Simulation summary

## HgSO4 (F-43m), pressure: 4 GPa
DFT (PBEsol) results
mh* (harmonic average over directions): 4.916 mₑ

## GeSi3O8 (C2/m), (100)-plane biaxial strain: -3%
rigid-ion Morse (force field) results
total energy per atom referenced to zero strain: 30.52 meV per atom
average in-plane stress (σxx + σyy)/2 (tensile > 0): -19.37 GPa

## SnGe9 (Imm2)
GFN1-xTB (tight binding) results
transverse acoustic velocity vT in polycrystalline form: 2.477 km/s
Debye temperature derived from elastic moduli: 281.9 K

## Mg2Zn2S2SeTe (P1), -1% biaxial strain in the (001) plane
DFT (PBE) results
longest center-to-vertex distance in the Zn coordination polyhedron: 2.632 Å
strain perpendicular to the (001) plane: 0.948 %

## TcN (P63/mmc)
DFT (r2SCAN) results
calculated energy band gap: 0.00 eV

## Pb2HfTiO6 (Fm-3m), +0.75% biaxial strain in the (001) plane
PBEsol0 results
remark: doubtful: the step to a band edge, which was taken from another method's bands, may not hold here
calculated energy band gap: 4.58 eV

## BaSrZr2O6 (P4/mmm), +3.6% biaxial strain in the (001) plane, other dimensions held
rigid-ion Morse (force field) results
total energy per atom referenced to zero strain: 47.22 meV per atom
average in-plane stress (σxx + σyy)/2 (tensile > 0): 12.90 GPa

## BiTaC2 (R3m)
PBE+D3(BJ) results
volume per atom: 18.5 A^3/atom

## Pb2LaNbO6 (Fm-3m)
PBE+rVV10L results
calculated energy band gap: 1.62 eV

## ZnAu2PbSn2 (R3m)
DFT (r2SCAN) results
calculated energy band gap: 0.00 eV

## BaSrHf2O6 (P4/mmm), (001)-plane biaxial strain: +0.75%
DFT (PBEsol) results
remark: doubtful
total energy per atom referenced to zero strain: 1.783 meV per atom

## GeBi3SbTe7 (P3m1)
HSE06@PBE results
remark: doubtful: the step to a band edge, which was taken from another method's bands, may not hold here
calculated energy band gap: 0.59 eV